1. ordered GeSe0.75S0.25 (P-1, no. 2), interstitial copper atom, an ordered alloy: hybrid DFT (HSE06) shortest Cu–Ge separation, defect charge +1 2.36 angstrom
2. germanium, substitutional copper impurity: hybrid DFT (HSE06) shortest Cu–Ge separation, defect charge -1 2.29 angstrom, displacement of Cu from the lattice site in charge state -1 0.02 angstrom, shortest Cu–Ge separation, defect charge -2 2.29 angstrom, displacement of Cu from the lattice site in charge state -2 0.03 angstrom, shortest Cu–Ge separation, defect charge -3 2.27 angstrom, displacement of Cu from the lattice site in charge state -3 0.08 angstrom
3. rhombohedral germanium(II) telluride, interstitial copper atom: r²SCAN+rVV10 shortest Cu–Ge separation, defect charge +1 2.39 angstrom